Computed values

CH$_{3}$O on I-precovered Mo(110) (5.3 I/nm²), 1.12 nm² cell; rev-vdW-DF2 (remark: the layer rearranges into a higher form than its reference, and a lower one may exist); minimum bond length from adsorbed-species oxygen to surface molybdenum 2.10 Å; intra-adsorbate C–H bond length 1.10 Å; intra-adsorbate C–O bond length 1.44 Å